[rigid-ion Morse (force field)] SrCaAl2O5 (space group Cm): θD^el = 528.0 K